[r2SCAN+rVV10] bare (110) face of RuAl, surface Al atom (bonded to 6 Ru and 2 Al, and to Ru of the adsorbate; 0.1 Å below the adsorbate-free surface's top heavy atom; one of 2 alike) beside intact adsorbed RuCp2, coverage 1.00 per nm² (remark: partly dissociated, with a bond stretched by over 18%; at best metastable, as a reacted form is lower): minimum Al–Ru bond length = 2.50 Å, longest Al–Ru bond length = 2.66 Å, shortest Al–Al bond length = 2.85 Å, longest Al–Al bond length = 2.89 Å, r(Al_surf–Ru_ads) = 2.55 Å